{"compound": "HfTiN2", "space_group": "P4/mmm", "system": "(110) surface, 10.9 Å film", "method": "PBE", "work function Φ [eV]": 2.37}
{"compound": "GeSb2Se4", "space_group": "R3m, #160", "system": "two-dimensional (2D) nanosheet, 2L", "method": "AM05", "remark": "doubtful", "work function Φ [eV]": 4.45}
{"compound": "TiTaSi2(11-20) slab", "space_group": "R-3m, #166", "system": "3.6 Å thick film", "method": "PBE", "work function Φ [eV]": 4.40}
{"compound": "α-zirconium monosilicide(100) slab", "space_group": "Pnma, #62", "system": "13.9 Å thick film", "method": "AM05", "work function Φ [eV]": 2.55}